Simulation summary

| Formula | System | Method | Remark | log10 of the ratio of the uptake rate on Ru(0001) to that on AlN at 150 °C | log10 of the ratio of the uptake rate on Ru(0001) to that on AlN at 250 °C | log10 of the ratio of the uptake rate on Ru(0001) to that on AlN at 350 °C |
|---|---|---|---|---|---|---|
| clean Ru(0001) vs. AlN(0001) with 75% of the surface Al atoms terminated by NH2 and 25% by NH3 | initial uptake of tricarbonyl(1,3-cyclohexadiene)ruthenium with no inhibitor, precursor at 10 Pa | transition-state theory on rev-vdW-DF2//r²SCAN+rVV10 (no better than guessing on published processes) | this method missed its lab check on sticking probabilities; first steps on ideal surfaces, not a film's selectivity; this approach missed its lab check on selectivity; uptake on Ru(0001) may be too high | 24.6 | 20.7 | 18.0 |